Calculated properties

orthorhombic Ga2BPAs2 [Imm2] (+2% biaxial strain parallel to (001)) was studied in HSE, where its average electron effective mass equals 0.30 mₑ.
Within r2SCAN+rVV10, tetragonal Pb2TlF5 [I4/mmm] is found to have an average electron effective mass of 0.49 mₑ.
Within GGA-PBEsol, Pb2SiS4 [Ama2] is found to have an average electron effective mass of 0.83 mₑ.
Within r²SCAN, tetragonal ordered AlAs0.2Sb0.8 [I-4] (remark: doubtful) is found to have an average electron effective mass of 0.35 mₑ.
When MoS2 (P63/mmc) is measured, the electron mass is 0.85 m_e (approximate, electron-doped surface layer, density of order 1e13 cm-2, ARPES). 3R-MoS2 (applied [11-20]–[0001] shear of +6.75%) was studied in TASK (remark: doubtful), where its average electron effective mass equals 0.62 mₑ.
Within HSE, cubic Li4HF3 [Pm-3m] (uniaxially strained by +1.5% along [111], zero transverse strain) (remark: doubtful: the differences between the cells may be largely numerical noise or rounding) is found to have an average electron effective mass of 1.20 mₑ.
orthorhombic ordered Zn0.75Hg0.25Se [Pmm2] was studied in r²SCAN, where its average electron effective mass equals 0.09 mₑ.
Hf2SnS5Se [P3m1] was studied in TASK, where its average electron effective mass equals 0.54 mₑ.
Within GLLB-SC, massicot (PbO) is found to have an average electron effective mass of 0.42 mₑ.
orthorhombic NaSbO3 [Cmcm] (uniaxially strained by +2% along [010], zero transverse strain) was studied in r²SCAN, where its average electron effective mass equals 0.45 mₑ.
monoclinic C6Cl2N2S4 [P21/c] (under 4 GPa) was studied in rVV10, where its average electron effective mass equals 0.93 mₑ.
Within AM05, orthorhombic Zn2Pb2S3Te [Amm2] (fixed Pb2Cd2S3Te cell) is found to have an average electron effective mass of 0.59 mₑ.
Within r²SCAN, Al2SiO5 [Pnnm] (+3.6% shear strain between [100] and [001]) (remark: doubtful: the differences between the cells may be largely numerical noise or rounding) is found to have an average electron effective mass of 0.46 mₑ.
triclinic SrSbS4 [P-1] was studied in r²SCAN, where its average electron effective mass equals 0.56 mₑ.
tetragonal ZnCdBe2Se4 [I-42m] was studied in r²SCAN, where its average electron effective mass equals 0.18 mₑ.
NaLiZnTe2 [P3m1] was studied in TASK, where its average electron effective mass equals 0.19 mₑ.
trigonal H2Ca2O3 [P-3m1] (uniaxial strain ∥ [11-20]: -1.6%) was studied in LDA, where its average electron effective mass equals 0.50 mₑ.
Within r2SCAN+rVV10, trigonal RhNiTlCl6 [P-31m] (remark: doubtful) is found to have an average electron effective mass of 5.65 mₑ.
Within GGA-PBEsol, orthorhombic HgMgSeTe [Pmm2] (fixed CdHgSeTe cell) is found to have an average electron effective mass of 0.05 mₑ.
rhombohedral LuYC3N6 [R3] was studied in GGA-PBEsol, where its average electron effective mass equals 1.27 mₑ.
monoclinic Al2GaYN4 [C2/m] was studied in r²SCAN, where its average electron effective mass equals 0.48 mₑ.
rhombohedral Mg7Se5Te2 [R3m] (uniaxially strained by +2% along [11-20], zero transverse strain) was studied in GGA-PBEsol, where its average electron effective mass equals 0.18 mₑ.
orthorhombic HfSrO3 [Cmcm] (uniaxial strain ∥ [100]: -2%) was studied in r²SCAN, where its average electron effective mass equals 0.55 mₑ.
Within r²SCAN, orthorhombic MgCs2Si [Cmcm] is found to have an average electron effective mass of 0.27 mₑ.